First-principles data

Calculations on the neutral Au vacancy in Au2 Ba1 Ga1 Mg1 (I4̄m2, #119) (25-atom host supercell) with r2SCAN yield an average outward relaxation of the first-neighbor shell around the defect of -0.011 angstrom and a largest host-atom relaxation distance of 0.346 angstrom.

Calculations on a neutral Pt vacancy in Y4PtAl3 (Pmm2) (32-atom cell) with r2SCAN yield an average outward relaxation of the first-neighbor shell around the defect of 0.074 angstrom and a largest host-atom relaxation distance of 0.152 angstrom.

Calculations on the neutral Ag vacancy in Ag3 S3 Se1 V1 (R3m, #160) (32-atom host supercell) with PBEsol yield an average outward relaxation of the first-neighbor shell around the defect of -0.190 angstrom and a largest host-atom relaxation distance of 0.236 angstrom.

Calculations on the neutral Ta vacancy (site 2 of 2) in N4 Ta3 V1 (P6̄m2, #187) (32-atom host supercell) with r2SCAN yield an average outward relaxation of the first-neighbor shell around the defect of 0.064 angstrom and a largest host-atom relaxation distance of 0.143 angstrom.